{"compound": "amorphous InGaZnO4 of low density (5.53 g/cm³)", "system": "O atom (bonded to 1 In, 1 Ga and 1 Zn; to 1 In, 1 Ga and 2 Zn without the defect; 2.65 Å from the defect) at interstitial H (charge +1; as a hydroxyl; nearest metals Zn at 2.5 Å, In at 2.6 Å, Zn at 2.6 Å, Ga at 2.7 Å and Zn at 2.9 Å)", "method": "LAK on r2SCAN geometries", "remark": "such values missed their lab check; a learned potential made the glass; the structure isn't a minimum in HSE06; includes a lasting rearrangement of the glass", "¹⁷O NMR quadrupolar coupling parameter C_Q [MHz]": 4.91}
{"compound": "three-step thermal ALD of Ir on the Ir(111) surface with sequential IrCl(CO)3, O2 and CH3OH exposures", "system": "doses: 10 Pa for 2 s then 100 Pa for 10 s then 100 Pa for 10 s, with 5 s purges", "method": "a mean-field microkinetic model on optB88-vdW//rev-vdW-DF2 (worse than guessing on published processes)", "remark": "this model missed its lab check; the model has no sink for the precursor's carbon, so any that stays limits growth; no growth of Ir, with solid IrO2 favoured; that may be false, as this functional puts deposition too far uphill", "net growth per cycle of iridium at a deposition temperature of 100 °C [atoms/nm²]": 0.00}